BaSrCuO₃ in Imm2 / SevenNet-l3i5 (machine-learned potential) / shear modulus (Hill average): 45.43 GPa / Young's modulus (Hill average): 116.3 GPa